At the AM05 level, Li2SrTaNbO7 in P4/mmm (2 + 2 superlattice) shows an electron band mass of 0.39 mₑ.
At the SCAN level, ordered Cd0.25Hg0.25Zn0.5S0.5Se0.5 in P3m1, No. 156 ((2,2) superlattice) shows an electron band mass of 0.10 mₑ.
At the DFT (PBEsol) level, ordered In0.25Ga0.5Al0.25As0.5P0.5 in Pm, No. 6 ((2,2) superlattice) shows an electron band mass of 0.08 mₑ.
According to SCAN, LaTaO4 in C2/c (remark: doubtful) has an electron band mass of 1.28 mₑ.